We ran r²SCAN+rVV10 on KNaS (Pnma) and found that its K_0 is 29 GPa.

We ran DFT (r2SCAN) on TiTa2Mo (F-43m) and found that its K_0 is 191 GPa.

When YPt4 (Imma) is calculated with DFT (r2SCAN), the K_0 is 191 GPa.

When Sc3TiN4 (Cmmm) is calculated with DFT (r2SCAN), the K_0 is 234 GPa.

When double perovskite La2MgIrO6 is calculated with DFT (r2SCAN), the K_0 is 159 GPa.

When SrPrCo4P4 (P4/mmm) is calculated with DFT (r2SCAN), the K_0 is 102 GPa.

We ran DFT (r2SCAN) on Ir2In3 (P-3m1) and found that its K_0 is 150 GPa.

When Cu3TaTe2Se2 (Cmm2) is calculated with DFT (r2SCAN), the K_0 is 36 GPa.

We ran r²SCAN+rVV10 on SrCu2Sn2 (C2/m) and found that its K_0 is 66 GPa.

When SmPtGe (Pnma) is calculated with DFT (r2SCAN), the K_0 is 123 GPa.

When RaAs8 (P-1) is calculated with DFT (r2SCAN), the K_0 is 31 GPa.

We ran r²SCAN+rVV10 on olivine-type Cd2GeO4 (Pnma) and found that its K_0 is 121 GPa.

When Hf4PdCu (P4/mmm) is calculated with DFT (r2SCAN), the K_0 is 135 GPa.

We ran DFT (r2SCAN) on Sc3VO (P4/mmm) and found that its K_0 is 97 GPa.

We ran DFT (r2SCAN) on fcc Y (Fm-3m) and found that its K_0 is 38 GPa. Measurements on Y (P63/mmc) find a bulk modulus of 41 GPa (293 K, adiabatic).

We ran DFT (r2SCAN) on ThSn2O6 (C2/m) and found that its K_0 is 148 GPa.